Simulation summary

At the DFT-HSE06 level, a phosphorus vacancy in InCdPS [R3m] (remark: further charges may be stable) shows a trap level Et − Ev (3+/1+) of 0.38 eV, a trap depth Ec − Et (3+/1+) of 1.20 eV, a trap level Et − Ev (1+/0) of 1.21 eV, a trap depth Ec − Et (1+/0) of 0.37 eV, a trap level Et − Ev (0/1-) of 1.33 eV and a trap depth Ec − Et (0/1-) of 0.25 eV.
At the r2SCAN+rVV10 with HSE06 band edges level, Dy on Cd's site in CdS [P63mc] (site 2a at 0 0 0, in the growth that favours it most) shows an energy of defect formation with the Fermi level at the gap centre of 0.31 eV.
According to DFT-HSE06, C12H12Br2N2Zn (10-1) [P-1] (outermost layer Br (out of H2Br2), subsurface H (out of CH), H, ZnBr (out of ZnCBr), C (out of C2H), half a plane of C2H2, N, CH (out of C2H), N, C (out of ZnCBr), C (out of CH), CH3, CH, C, C2H, CH2, C, H2Br (out of H2Br2) and C, from the bulk band edges) has an EA of 4.15 eV.
According to r2SCAN with HSE06 band edges, oxygen-site fluorine in TiGeO4 [P21/c] (4e (0.16, 0.19, 0.36)) (remark: further charges may be stable) has a number of singly occupied orbitals in the +1 charge state of 0.00 and a number of singly occupied orbitals in the 0 charge state of 1.
According to DFT-HSE06, interstitial O in ZnInGaO4 [R3m] has a no-phonon line energy for electron trapping by the defect in charge state +1 of 1.93 eV, a relaxation energy E_rel (electron capture, initial charge +1) of 1.41 eV, a mean energy of the phonons coupled to electron capture by a center of charge +1 of 99 meV, a HR factor S, lower limit (e⁻ capture, charge state +1) of 14.3 and a classical ΔEb for nonradiative electron capture at charge +1 of 0.05 eV.
At the r2SCAN with HSE06 band edges level, oxygen-site fluorine in SrBa4O5 [I4/m] (Wyckoff position 2b at (0, 0, 0.5), most favourable chemical potential limit for the defect) shows an energy of defect formation with the Fermi level at the gap centre of -1.29 eV.
According to r2SCAN with HSE06 band edges, lithium in an interstitial position in copper(I) sulfide [P43212] has a trap level Et − Ev (1+/0) of 1.72 eV and a trap depth Ec − Et (1+/0) of 0.02 eV.
According to DFT-r2SCAN, one mercury and one magnesium atom with their lattice sites swapped in HgMg4S5 [R3m] (charge: 0) has a formation energy of a close antisite pair of -0.11 eV.
According to r2SCAN+rVV10, HgAg2SiTe4 (001) [I-42m] (outermost layer half a plane of Ag, subsurface 2 Te) has an out-of-plane displacement of outer silver atoms (positive away from the slab centre) of -1.32 Å.
According to r2SCAN+rVV10 with HSE06 band edges, selenium-site fluorine in ZnMgSe2 [I-42d] has a trap level Et − Ev (1+/1-) of 2.29 eV and a trap depth Ec − Et (1+/1-) of 0.77 eV.
According to r2SCAN with HSE06 band edges, germanium-site aluminum in Be2Ge2AsP3 [C2] has a trap level Et − Ev (0/1-) of 0.04 eV and a trap depth Ec − Et (0/1-) of 1.45 eV.
At the DFT-r2SCAN level, the (0001) surface of CaMn2P2 [P-3m1] (ending in half a plane of Ca over P) (remark: The ionisation energy lies outside the usual range, so it may be wrong) shows an E_surf of 1.28 J m⁻².